First-principles data

At the DFT (PBEsol) level, monoclinic YSc2In2N5 [Cm] (biaxial ε_∥ = +2%, (001) plane) shows a maximum first-shell Y–neighbour separation r_max of 2.415 Å and a perpendicular strain ε_⊥ along the (001) normal of -1.446 %.
At the DFT (PBEsol) level, monoclinic Y3AlO6 [Cm] (biaxial ε_∥ = +1.2%, (001) plane) shows a maximum first-shell Y–neighbour separation r_max of 2.591 Å and a perpendicular strain ε_⊥ along the (001) normal of -0.620 %.
According to DFT (PBEsol), orthorhombic YAl2N3 [Cmc21] (uniaxial [010] strain of +1%) has a maximum first-shell Y–neighbour separation r_max of 2.390 Å and a mean lateral strain ε_lat of -0.345 %.
At the DFT (PBE) level, monoclinic YSc2N3 [C2/m] (biaxial ε_∥ = +0.5%, (001) plane) shows a maximum first-shell Y–neighbour separation r_max of 2.388 Å and a perpendicular strain ε_⊥ along the (001) normal of -0.222 %.
According to rev-vdW-DF2, orthorhombic Y2Se3 [Pnma] (biaxial ε_∥ = +1%, (001) plane) has a maximum first-shell Y–neighbour separation r_max of 3.002 Å and a perpendicular strain ε_⊥ along the (001) normal of -1.016 %.
According to DFT (PBEsol), orthorhombic YScAlN3 [Imm2] (uniaxial [001] strain of -1.2%) has a maximum first-shell Y–neighbour separation r_max of 2.344 Å and a mean lateral strain ε_lat of 0.266 %.
At the r2SCAN meta-GGA level, YSc5N6 [Pmmm] (-1.6% biaxial strain in the (001) plane) shows a maximum first-shell Y–neighbour separation r_max of 2.362 Å and a perpendicular strain ε_⊥ along the (001) normal of 0.781 %.
According to DFT (PBEsol), orthorhombic YGaAlN3 [Imm2] (biaxial ε_∥ = +1.6%, (001) plane) has a maximum first-shell Y–neighbour separation r_max of 2.336 Å and a perpendicular strain ε_⊥ along the (001) normal of -0.737 %.
According to r2SCAN meta-GGA, orthorhombic Y3GeN3O2 [Fmm2] (biaxial ε_∥ = -0.75%, (001) plane) has a maximum first-shell Y–neighbour separation r_max of 2.753 Å and a perpendicular strain ε_⊥ along the (001) normal of 0.479 %.
According to DFT (PBE), Y2Re4SiGeC2 [Amm2] has a maximum first-shell Y–neighbour separation r_max of 3.415 Å.
At the DFT (PBEsol) level, orthorhombic YSc2InN4 [Pmm2] (biaxial ε_∥ = -2%, (001) plane) shows a maximum first-shell Y–neighbour separation r_max of 2.380 Å and a perpendicular strain ε_⊥ along the (001) normal of 1.224 %.
According to DFT (PBEsol), orthorhombic YAlO3 [Pnma] (uniaxial [001] strain of -1%) has a maximum first-shell Y–neighbour separation r_max of 2.575 Å and a mean lateral strain ε_lat of 0.302 %.
According to DFT (PBE), monoclinic YScGa4N6 [Cm] (biaxial ε_∥ = +2.4%, (001) plane) has a maximum first-shell Y–neighbour separation r_max of 2.388 Å and a perpendicular strain ε_⊥ along the (001) normal of -2.263 %.
At the DFT (PBEsol) level, monoclinic Y2Sc3N5 [C2/m] (biaxial ε_∥ = -0.75%, (001) plane) shows a maximum first-shell Y–neighbour separation r_max of 2.396 Å and a perpendicular strain ε_⊥ along the (001) normal of 0.389 %.
According to DFT (PBE), monoclinic Y6TaNbO14 [C2/m] (biaxial ε_∥ = +0.75%, (010) plane) has a maximum first-shell Y–neighbour separation r_max of 2.615 Å and a perpendicular strain ε_⊥ along the (010) normal of -0.608 %.